First-principles data

## Ca6Sb3As in #14
r2SCAN+rVV10 results
electron density-of-states effective mass: 0.92 m0
CB effective density of states at 300 K: 2.2e+19 cm⁻³
energy distance from the lowest conduction band to the next: 0.16 eV
valence-band hole effective mass: 0.98 m0
density of states effective mass of holes: 1.1 m0
N_v at 300 K: 2.7e+19 cm⁻³

## AcCrO4Cl in #12
r2SCAN results
electron density-of-states effective mass: 5.1 m0
CB effective density of states at 300 K: 2.9e+20 cm⁻³
energy distance from the lowest conduction band to the next: 0.01 eV
valence-band hole effective mass: 2.1 m0
density of states effective mass of holes: 10 m0
N_v at 300 K: 8.3e+20 cm⁻³

## rhombohedral lacunar spinel GaMo4Se8
r2SCAN results
electron density-of-states effective mass: 3.3 m0
CB effective density of states at 300 K: 1.5e+20 cm⁻³
CB1–CB2 separation within the CBM spin channel: 0.80 eV
exchange splitting between the conduction band minima of the two spin channels: 0.75 eV
valence-band hole effective mass: 7.1 m0
density of states effective mass of holes: 7.7 m0

## CoC2O4·4H2O in #2
r2SCAN+U+rVV10 results
electron density-of-states effective mass: 5.6 m0
CB effective density of states at 300 K: 3.3e+20 cm⁻³
CB1–CB2 separation within the CBM spin channel: 0.00 eV
density of states effective mass of holes: 23 m0
N_v at 300 K: 2.8e+21 cm⁻³
energy offset ΔE to the next same-spin valence band: 0.00 eV

## Ca2N2S in C2/c
r2SCAN results
electron density-of-states effective mass: 2.0 m0
CB effective density of states at 300 K: 7.2e+19 cm⁻³
CB1–CB2 separation within the CBM spin channel: 0.02 eV
valence-band hole effective mass: 2.3 m0
density of states effective mass of holes: 4.0 m0
N_v at 300 K: 2e+20 cm⁻³

## Cs2RbAsCl6 in Fm-3m
r2SCAN+rVV10 results
electron density-of-states effective mass: 1.8 m0
CB effective density of states at 300 K: 6.1e+19 cm⁻³
energy distance from the lowest conduction band to the next: 0.34 eV
valence-band hole effective mass: 1.5 m0
density of states effective mass of holes: 3.5 m0
N_v at 300 K: 1.6e+20 cm⁻³

## Tl2UPu2S6 in #12
r2SCAN+rVV10 results
electron density-of-states effective mass: 5.3 m0
CB effective density of states at 300 K: 3.1e+20 cm⁻³
CB1–CB2 separation within the CBM spin channel: 0.00 eV
exchange splitting between the conduction band minima of the two spin channels: 0.77 eV
valence-band hole effective mass: 1.7 m0
density of states effective mass of holes: 2.3 m0

## LiBa2GaS4 in #11
r2SCAN+rVV10 results
electron density-of-states effective mass: 0.51 m0
CB effective density of states at 300 K: 9e+18 cm⁻³
energy distance from the lowest conduction band to the next: 0.60 eV
valence-band hole effective mass: 0.82 m0
density of states effective mass of holes: 1.5 m0
N_v at 300 K: 4.8e+19 cm⁻³

## AgCuF5 in #2
r2SCAN results
electron density-of-states effective mass: 11 m0
CB effective density of states at 300 K: 9.4e+20 cm⁻³
CB1–CB2 separation within the CBM spin channel: 0.02 eV
valence-band hole effective mass: 0.83 m0
density of states effective mass of holes: 2.9 m0
N_v at 300 K: 1.2e+20 cm⁻³

## NaAg(NO3)2 in #15
r2SCAN results
electron density-of-states effective mass: 2.2 m0
CB effective density of states at 300 K: 8.1e+19 cm⁻³
energy distance from the lowest conduction band to the next: 0.65 eV
valence-band hole effective mass: 9.7 m0
density of states effective mass of holes: 19 m0
N_v at 300 K: 2.1e+21 cm⁻³

## NaBa4Re3O12 in #229
r2SCAN results
electron density-of-states effective mass: 3.9 m0
CB effective density of states at 300 K: 2e+20 cm⁻³
energy distance from the lowest conduction band to the next: 0.10 eV
valence-band hole effective mass: 2.2 m0
density of states effective mass of holes: 7.4 m0
N_v at 300 K: 5.1e+20 cm⁻³

## MgGaCrS4 in #74
r2SCAN results
electron density-of-states effective mass: 0.44 m0
CB effective density of states at 300 K: 7.3e+18 cm⁻³
CB1–CB2 separation within the CBM spin channel: 0.24 eV
valence-band hole effective mass: 1.2 m0
density of states effective mass of holes: 2.2 m0
N_v at 300 K: 8e+19 cm⁻³

## PbMoF5 in #15
r2SCAN+U results
electron density-of-states effective mass: 1.4 m0
CB effective density of states at 300 K: 4.1e+19 cm⁻³
CB1–CB2 separation within the CBM spin channel: 0.32 eV
density of states effective mass of holes: 18 m0
N_v at 300 K: 1.9e+21 cm⁻³
energy offset ΔE to the next same-spin valence band: 0.12 eV

## RbSO2Br in #59
r2SCAN+rVV10 results
electron density-of-states effective mass: 5.3 m0
CB effective density of states at 300 K: 3e+20 cm⁻³
energy distance from the lowest conduction band to the next: 0.00 eV
valence-band hole effective mass: 0.70 m0
density of states effective mass of holes: 9.0 m0
N_v at 300 K: 6.8e+20 cm⁻³

## CsRbCdH4 in #63
r2SCAN results
electron density-of-states effective mass: 0.58 m0
CB effective density of states at 300 K: 1.1e+19 cm⁻³
energy distance from the lowest conduction band to the next: 0.43 eV
valence-band hole effective mass: 1.5 m0
density of states effective mass of holes: 1.4 m0
N_v at 300 K: 4.3e+19 cm⁻³

## Fr2RbNiF6 in I4/mmm
r2SCAN+U results
electron density-of-states effective mass: 6.0 m0
CB effective density of states at 300 K: 3.7e+20 cm⁻³
CB1–CB2 separation within the CBM spin channel: 4.68 eV
exchange splitting between the conduction band minima of the two spin channels: 1.51 eV
valence-band hole effective mass: 3.6 m0
density of states effective mass of holes: 7.4 m0

## K3Na2TlBr6 in #12
r2SCAN+rVV10 results
electron density-of-states effective mass: 1.1 m0
CB effective density of states at 300 K: 2.9e+19 cm⁻³
energy distance from the lowest conduction band to the next: 0.52 eV
valence-band hole effective mass: 2.5 m0
density of states effective mass of holes: 3.0 m0
N_v at 300 K: 1.3e+20 cm⁻³

## Ba2LaBiO6 in P21/c
r2SCAN results
electron density-of-states effective mass: 0.54 m0
CB effective density of states at 300 K: 9.8e+18 cm⁻³
energy distance from the lowest conduction band to the next: 0.00 eV
valence-band hole effective mass: 5.0 m0
density of states effective mass of holes: 11 m0
N_v at 300 K: 8.9e+20 cm⁻³

## Ce2H4S in R-3m
r2SCAN results
electron density-of-states effective mass: 6.9 m0
CB effective density of states at 300 K: 4.5e+20 cm⁻³
CB1–CB2 separation within the CBM spin channel: 0.03 eV
exchange splitting between the conduction band minima of the two spin channels: 0.34 eV
valence-band hole effective mass: 9.6 m0
density of states effective mass of holes: 6.2 m0

## C17H13CuN3O6 in #5
r2SCAN+rVV10 results
electron density-of-states effective mass: 13 m0
CB effective density of states at 300 K: 1.2e+21 cm⁻³
CB1–CB2 separation within the CBM spin channel: 0.26 eV
exchange splitting between the conduction band minima of the two spin channels: 0.93 eV
density of states effective mass of holes: 8.6 m0
N_v at 300 K: 6.3e+20 cm⁻³

## Li6SeBr2Cl2 in #12
r2SCAN results
electron density-of-states effective mass: 0.47 m0
CB effective density of states at 300 K: 8.1e+18 cm⁻³
energy distance from the lowest conduction band to the next: 1.66 eV
valence-band hole effective mass: 4.7 m0
density of states effective mass of holes: 6.8 m0
N_v at 300 K: 4.5e+20 cm⁻³

## RbTl2HCl4 in #42
r2SCAN+rVV10 results
electron density-of-states effective mass: 0.75 m0
CB effective density of states at 300 K: 1.6e+19 cm⁻³
energy distance from the lowest conduction band to the next: 0.36 eV
valence-band hole effective mass: 0.52 m0
density of states effective mass of holes: 0.91 m0
N_v at 300 K: 2.2e+19 cm⁻³

## Ac2MgN2Br2 in #139
r2SCAN+rVV10 results
electron density-of-states effective mass: 0.66 m0
CB effective density of states at 300 K: 1.3e+19 cm⁻³
energy distance from the lowest conduction band to the next: 0.24 eV
valence-band hole effective mass: 1.0 m0
density of states effective mass of holes: 2.3 m0
N_v at 300 K: 8.5e+19 cm⁻³

## Na3TmBr6 in C2
r2SCAN+rVV10 results
electron density-of-states effective mass: 2.9 m0
CB effective density of states at 300 K: 1.3e+20 cm⁻³
energy distance from the lowest conduction band to the next: 0.09 eV
valence-band hole effective mass: 2.5 m0
density of states effective mass of holes: 4.4 m0
N_v at 300 K: 2.3e+20 cm⁻³

## C6H4Cl2O2 in #14
r2SCAN+rVV10 results
electron density-of-states effective mass: 5.7 m0
CB effective density of states at 300 K: 3.5e+20 cm⁻³
energy distance from the lowest conduction band to the next: 0.00 eV
valence-band hole effective mass: 7.7 m0
density of states effective mass of holes: 13 m0
N_v at 300 K: 1.1e+21 cm⁻³

## NaLaCoWO6 in P21
r2SCAN+U results
electron density-of-states effective mass: 6.6 m0
CB effective density of states at 300 K: 4.3e+20 cm⁻³
CB1–CB2 separation within the CBM spin channel: 0.04 eV
valence-band hole effective mass: 6.7 m0
density of states effective mass of holes: 5.8 m0
N_v at 300 K: 3.5e+20 cm⁻³

## C13H18BrNO2 in #4
r2SCAN+rVV10 results
electron density-of-states effective mass: 12 m0
CB effective density of states at 300 K: 1e+21 cm⁻³
energy distance from the lowest conduction band to the next: 0.00 eV
valence-band hole effective mass: 7.5 m0
density of states effective mass of holes: 5.3 m0
N_v at 300 K: 3.1e+20 cm⁻³

## Gd4Al4O11 in #6
r2SCAN results
electron density-of-states effective mass: 39 m0
CB effective density of states at 300 K: 6.1e+21 cm⁻³
CB1–CB2 separation within the CBM spin channel: 0.00 eV
exchange splitting between the conduction band minima of the two spin channels: 0.03 eV
valence-band hole effective mass: 0.88 m0
density of states effective mass of holes: 0.77 m0

## PbInPuCl6 in #163
r2SCAN+rVV10 results
electron density-of-states effective mass: 17 m0
CB effective density of states at 300 K: 1.7e+21 cm⁻³
CB1–CB2 separation within the CBM spin channel: 0.00 eV
exchange splitting between the conduction band minima of the two spin channels: 1.61 eV
density of states effective mass of holes: 23 m0
N_v at 300 K: 2.7e+21 cm⁻³

## Fr3IrH6 in #225
r2SCAN results
electron density-of-states effective mass: 1.2 m0
CB effective density of states at 300 K: 3.4e+19 cm⁻³
energy distance from the lowest conduction band to the next: 0.00 eV
valence-band hole effective mass: 17 m0
density of states effective mass of holes: 23 m0
N_v at 300 K: 2.8e+21 cm⁻³

## BaNbO2N in #123
r2SCAN results
electron density-of-states effective mass: 0.83 m0
CB effective density of states at 300 K: 1.9e+19 cm⁻³
energy distance from the lowest conduction band to the next: 0.07 eV
valence-band hole effective mass: 0.35 m0
density of states effective mass of holes: 0.43 m0
N_v at 300 K: 7e+18 cm⁻³

## Na2LiPSe4 in I-4
r2SCAN+rVV10 results
electron density-of-states effective mass: 0.72 m0
CB effective density of states at 300 K: 1.5e+19 cm⁻³
energy distance from the lowest conduction band to the next: 2.02 eV
valence-band hole effective mass: 1.1 m0
density of states effective mass of holes: 1.8 m0
N_v at 300 K: 6.3e+19 cm⁻³